RhMnLa2Si4 (Amm2) / r2SCAN meta-GGA / C11: 166 GPa / C12: 65.0 GPa / C13: 76.3 GPa / C22: 175 GPa / C23: 68.5 GPa / C33: 187 GPa
C5H3NOS (P21/c) / r2SCAN+rVV10 / C44: 6.1 GPa / C55: 6.8 GPa / C66: 1.7 GPa / C15: 0.3 GPa / C25: -0.8 GPa / C35: -3.0 GPa
Cr2Mo6V3 (C2/m) / r2SCAN meta-GGA / C11: 315 GPa / C12: 128 GPa / C13: 152 GPa / C22: 321 GPa / C23: 143 GPa / C33: 330 GPa
HfSc3 (Imm2) / r2SCAN meta-GGA / C44: 43.4 GPa / C55: 42.4 GPa / C66: 44.9 GPa